Formula; Theory; Remark; Result
Rh on BAs(001); r2SCAN with HSE06 band edges; "this method failed a lab check: a barrier's change between two contacts on one III–V crystal; this method failed a lab check: a barrier's change between two nitrides or other such compounds on Si or Ge"; "n-type Schottky barrier height 1.42 eV; p-type Schottky barrier height 0.34 eV"
film of Y3Si5 on Si(001), with segregated Sb; r2SCAN with HSE06 band edges; this method failed its lab check; "n-type Schottky barrier height 0.50 eV; p-type Schottky barrier height 0.62 eV"
film of TiRu on Ge(111); r2SCAN with HSE06 band edges; this method failed its lab check; "n-type Schottky barrier height 0.53 eV; p-type Schottky barrier height 0.12 eV"
Pd(001) on CaTiO3(100) (orthorhombic perovskite structure); r2SCAN+rVV10 with HSE06 band edges; -; n-type Schottky barrier height 0.61 eV